Computed values

| compound | system | functional | remark | integrated IR absorption intensity per cell, polarised along the surface normal [km/mol] |
|---|---|---|---|---|
| OH-terminated α-cristobalite SiO2(101) with 4.9 single Si-OH groups per nm² | band of the torsion of OH bonded to Si (one mode per cell) at the reacting site after the step Ge-O-H* + HfCl4 → Ge-O-HfCl3* + HCl (earlier: GeCl4 binds at O-H and loses Cl as HCl, then H2O replaces the grafted group's Cl with OH, releasing HCl (three times)), supercell cross-section 1.6 nm² | rev-vdW-DF2 | not checked against measurements; the product may have lower forms; less sure, as it couples to atoms that were held | 3.6 |